{"formula": "gas-phase ligand exchange InCp + AlCl3 → InCl + AlCpCl2", "xc": "PBE0-D3(BJ) on a saddle from the learned potential OrbMol-v2", "remark": "not checked against measurements; DFT didn't confirm this saddle", "transition-state electronic energy relative to the separated reactants (singlet path, step 1 of 2) [kJ/mol]": -87.7}
{"formula": "five-coordinate site of α-AlF3(01-12)", "case": "reaction Al(NH3)* + NH3(g) → Al(NH3)2* at a top Al atom (originally bonded to 5 F), periodic surface cell, 1.92 nm² in area", "xc": "rev-vdW-DF2//r2SCAN+rVV10", "remark": "not checked against measurements; a state may be metastable", "reaction energy of the ligand's uptake [eV]": 0.38}
{"formula": "atomic Zn adlayer on Mo(110)", "case": "slab area 1.12 × 10⁻¹⁴ cm² per cell", "xc": "RPBE//rev-vdW-DF2", "remark": "not checked against measurements; lies above a mixture of thinner and denser layers in rev-vdW-DF2", "mean adsorption energy per adsorbate (negative if bound) (2.7 per nm²) [eV]": -1.18, "mean adsorption energy per adsorbate (negative if bound) (5.3 per nm²) [eV]": -1.26, "mean adsorption energy per adsorbate (negative if bound) (8.0 per nm²) [eV]": -1.31, "mean adsorption energy per adsorbate (negative if bound) (10.7 per nm²) [eV]": -1.35}
{"formula": "SiH2SiH2 on the Si-terminated (111) surface of CoSi2", "xc": "rev-vdW-DF2", "remark": "a bond is so stretched that an adsorbate may be little more than its pieces; some starts fell apart, so it may be short-lived", "net Bader charge on the adsorbate [e]": 0.26, "work function change on adsorption (one adsorbate per 1.12 nm²) [eV]": -0.30, "highest harmonic wavenumber of the adsorbate [cm-1]": 2129}
{"formula": "rutile TiO2", "sg": "P42/mnm", "case": "Pb incorporated on the Ti sublattice, using elemental reference phases for the atomic chemical potentials", "xc": "rev-vdW-DF2 with HSE06 band edges", "remark": "not checked against measurements", "formation energy with Fermi level in mid gap [eV]": 7.67, "most stable charge with Fermi level in mid gap [e]": 0.00}
{"formula": "Ir(111)-supported Pt6 cluster", "case": "unreacted adsorbed state", "xc": "GGA-PBEsol", "remark": "the same calculation in r2SCAN+rVV10 missed its lab check; a larger cell may hold a lower, longer shape", "energy of the heaped or upright form less the flat-lying form [eV]": 1.11}
{"formula": "aqueous cleavage of the Si-P bond of SiH2(OH)-PH2 (a cluster model of phosphorus-doped silicon) by OH⁻", "case": "3 additional explicit water molecules, 1 M etchant, associative mechanism", "xc": "ωB97M-V/C-PCM//B3LYP-D4", "remark": "this method missed its lab check", "Gibbs energy of the product complex relative to the separated reactants (25 °C) [kJ/mol]": -79.4}
{"formula": "amorphous TeO2 with one added Al atom", "case": "net charge +3, mean of the cells", "xc": "HSE06 on r2SCAN geometries", "remark": "not checked against measurements; a learned potential made the glass; a saddle is unconfirmed; a lower path may be missing", "barrier to migrate 10 Å from its lowest site [eV]": 3.01}
{"formula": "gas-phase ion-pair formation e⁻ + LiCp → Li⁺ + Cp⁻ + e⁻", "xc": "r2SCAN-D4//ωB97X-D3(BJ)", "remark": "not checked against measurements", "thermochemical threshold energy at 0 K [eV]": 7.17}
{"formula": "reaction SiCl3Br(g) + e⁻ → SiCl3⁺(g) + Br(g) + 2e⁻", "xc": "r2SCAN-D4//ωB97X-D3(BJ)", "remark": "not checked against measurements", "thermochemical threshold energy at 0 K [eV]": 11.79}
{"formula": "wurtzite Al0.67Sc0.33N with compensating vacancies on 2.08% of the cation sites and compensating vacancies on 2.08% of the N sites", "case": "stress-free, one quasi-random Al31Sc16N47 cell", "xc": "r2SCAN+rVV10", "mean Bader charge of Al [e]": 2.49, "mean Bader charge of Sc [e]": 1.89, "mean Bader charge of N [e]": -2.28}
{"formula": "ordered In0.125Al0.875N", "sg": "Cm", "case": "interstitial As atom, chemically ordered alloy, elemental reservoirs (Δμi = 0 for all species)", "xc": "HSE06 hybrid DFT", "remark": "a lower state may be missing; not checked against measurements", "formation energy with Fermi level in mid gap [eV]": 7.32, "most stable charge with Fermi level in mid gap [e]": 0.00, "formation energy with Fermi level at valence band top (charge +3) [eV]": 2.07, "formation energy with Fermi level at valence band top (charge +1) [eV]": 5.23, "formation energy with Fermi level at valence band top (charge 0) [eV]": 7.32}
{"formula": "amorphous Al2O3 surface bearing 7.2 OH groups per nm²", "case": "reaction O-H* + MoCl5 → O-MoCl4* + HCl at a full inhibitor layer of butyltrihydroxysilane (bound by Si(nBu)(OH)3 + OH* → SiC4H11O3* + H2O; 3.6 per nm²), less one molecule per cell,, 1.11 nm² of surface per supercell", "xc": "HSE06-D3(BJ)//r2SCAN+rVV10", "remark": "not checked against measurements; a product has no bond to the surface, and might desorb; one patch of a glass that a learned potential made; the reference layer relaxed to a lower form; the slab has a lower form", "reaction energy (from the separated reactants to the adsorbed products) [eV]": -1.90}
{"formula": "GaN(0001)-(2×2):H with N adatoms", "case": "neutral Be atom on Ga's site, slab model with a 1.05 nm² lateral cell", "xc": "r2SCAN+rVV10", "remark": "includes a rearrangement of the surface; the polar slab has an unscreened field", "mean length of the Be atom's bonds to the host (in the top atomic layer (a site that bears an adatom)) [Å]": 1.73, "mean length of the Be atom's bonds to the host (in the third atomic layer) [Å]": 1.70}
{"formula": "Si–Si bond oxidation by H2O2 in the presence of NH3 in water (Si(OH)3-SiH3 cluster model of Si)", "case": "stepwise oxidation mechanism, with 3 additional explicit waters, etchant as a preformed complex at 1 M", "xc": "ωB97M-V/C-PCM//B3LYP-D4", "remark": "this method missed its lab check", "Gibbs energy of the reactant complex relative to the separated reactants (25 °C) [kJ/mol]": 26.3, "Gibbs energy of the first transition state relative to the separated reactants (Si-O forms, 25 °C) [kJ/mol]": 55.0, "Gibbs energy of the intermediate relative to the separated reactants (adduct, 25 °C) [kJ/mol]": 35.7, "Gibbs energy of the second transition state relative to the separated reactants (Si-O forms, Si-Si breaks, O-O breaks and H transfer, 25 °C) [kJ/mol]": 53.3, "Gibbs energy of the product complex relative to the separated reactants (25 °C) [kJ/mol]": -524.7}
{"formula": "solid HfF4", "sg": "C2/c", "case": "etch reaction HfF4(s) + CH3SH(g) → HfF3(SCH3)(g) + HF(g)", "xc": "rev-vdW-DF2//r2SCAN+rVV10", "remark": "only r2SCAN+rVV10 has a lab check's verdict", "overall reaction energy per atom removed [eV]": 2.91}
{"formula": "aqueous conversion of [Ce(C2H4O2)(OH)(H2O)7]³⁺ (capped square antiprismatic, singlet, ligand bound by 1 carboxyl O, protonated at carboxyl O) to [Ce(C2H4O2)(OH)(H2O)6]³⁺ (square antiprismatic, singlet, ligand bound by 1 carboxyl O, protonated at carboxyl O)", "case": "balanced by liquid water; ligand, in any protonation state: acetate", "xc": "LC-ωPBE-D3(BJ)/SMD//B3LYP-D4 with no outer waters", "remark": "not checked against measurements", "standard Gibbs energy change at 25 °C [kJ/mol]": 0.0}
{"formula": "*C2H5 + *O → *C2H4 + *OH on Ru(10-15)", "xc": "r2SCAN+rVV10//rev-vdW-DF2", "remark": "the same calculation in rev-vdW-DF2 missed its lab check", "activation barrier from the separately adsorbed reactants [eV]": 1.47}
{"formula": "Be-substituted GaAs (F-43m, 3.7% Be occupancy on the Ga site, 8.1×10²⁰ cm⁻³)", "case": "periodic dopants in the neutral charge state, lattice vectors of the r2SCAN-relaxed undoped host, spin-orbit effects omitted", "xc": "HSE06 on r2SCAN geometries", "remark": "not checked against measurements", "Fermi level below the valence band edge (undoped host with as many holes in jellium) [eV]": 0.264}
{"formula": "gaseous Nb(OEt)5", "case": "name: pentaethoxoniobium", "xc": "ωB97M-V without VV10//ωB97X-D3(BJ)", "dipole moment [D]": 1.40}
{"formula": "Si3H8/ScSi(010) (Sc/Si-terminated, axis convention c < a < b)", "xc": "detailed balance with unit sticking on optB88-vdW//rev-vdW-DF2", "remark": "the same calculation in rev-vdW-DF2 missed its lab check on binding energies; some starts fell apart, so it may be short-lived", "log10 of the desorption rate constant in s⁻¹ (200 °C)": -4.3, "log10 of the desorption rate constant in s⁻¹ (300 °C)": -0.1, "log10 of the desorption rate constant in s⁻¹ (400 °C)": 2.8}
{"formula": "hydroxylated (0001) slab of wurtzite ZnO (bridging OH: 5.6 nm⁻²)", "case": "C atom (in C2F3O2; bonded to 3 F and C) of the adsorbed product of the step OH* + CF3COOH → O2CCF3* + H2O, at a coverage of 0.92/nm²", "xc": "r2SCAN+rVV10", "remark": "the slab has an unscreened polarization field; the product may have lower forms", "shortest bond length C-F [Å]": 1.33, "longest bond length C-F [Å]": 1.36, "bond length C-C [Å]": 1.55, "height above the adsorbate-free surface's top heavy atom [Å]": 2.6}
{"formula": "In-Ga-O in the amorphous phase (In:Ga at. ratio 1:2)", "case": "Ga atom (bonded to 5 O; 2.41 Å from the defect) at interstitial H (charge +1; as a hydroxyl; nearest metals Ga at 2.4 Å, Ga at 2.5 Å, In at 2.6 Å, In at 2.9 Å and In at 3.1 Å)", "xc": "r2SCAN meta-GGA", "remark": "not checked against measurements; a learned potential made the glass; without the cell's charged background, about 0.2 eV higher per unit of positive charge; with the core hole its sign may differ", "initial-state Ga 1s binding-energy shift (relative to its element's mean in the defect-free film) [eV]": 0.22, "initial-state Ga 1s binding-energy shift (relative to the same atom without the defect) [eV]": 0.03}
{"formula": "perovskite-phase CaTiO3 with La occupying 2 of the Ca sites and Ga occupying 2 of the Ti sites in 8 formula units", "case": "unstressed Pm structure, one quasi-random configuration, a ≤ b ≤ c in pseudocubic notation", "xc": "DFT-LDA", "remark": "the same calculation in PBEsol on the r2SCAN+rVV10 structure missed its lab check", "optical permittivity along a": 5.83, "optical permittivity along b": 5.83, "optical permittivity along c": 5.70}